First-principles data

| compound | space group | system | method | result |
|---|---|---|---|---|
| InSb2Te | P-3m1 | gap: HSE06, wavelength: 248, period: 100, width: 30, height: 150 | r2SCAN, with independent particles | film refractive index at 248 nm 1.66; Im(ñ) of the film at 248 nm 2.58 |
| Sm3CuSiS7 | P6_3 | element: S, site: S3 | BSE on r2SCAN | BSE core-exciton binding energy of the first S K-edge peak -2.0 eV; S K-edge XLD 0.04 Mb |
| BaSb2O6 | P-31m | gap: HSE06, wavelength: 589, thickness: 500 | an independent-particle absorption spectrum (r2SCAN, shifted to HSE06's gap) | theoretical absorption onset relative to the band gap 0.50 eV; refractive index n (λ = 589 nm) 1.80; birefringence at 589 nm 0.031 |
| La4ZnTe3 | Cmmm | - | r2SCAN+rVV10 | crystal density 6.31 g/cm3; E_hull (compound itself excluded from the hull) 28 meV per atom; E_coh 4.70 eV per atom; total density of states (TDOS) at E_F 0.49 per eV per atom |
| Y2Mn5Co12 | R-3m | wavelength: 633, thickness: 10 | r2SCAN | lowest of the three principal plasma energies 2.82 eV; plasma frequency anisotropy ω_p,mid/ω_p,max along the principal axes 0.88; power reflection coefficient at 633 nm 59 %; negative of the ratio of the real to the imaginary part of the permittivity at 633 nm 0.09; L* 81; CIELAB red–green component 1 |
| 4H-barium rhodate | - | (10-10)-oriented surface | r2SCAN | E_vac − E_F 3.45 eV |
| α-AgGaO2 | R-3m | - | HSE06, on the structure from r2SCANh | optical dielectric constant ε_∞ calculated with HSE06 5.07 |
| Au12HgSn6 | R-3 | - | r2SCAN+rVV10 | energy width of the hyperbolic regime 0.00 eV; C* (CIE L*C*h) 3; L* 86; CIELAB red–green component 0.00; b* color value (+ yellow, − blue) 3; lowest of the three principal plasma energies 3.64 eV |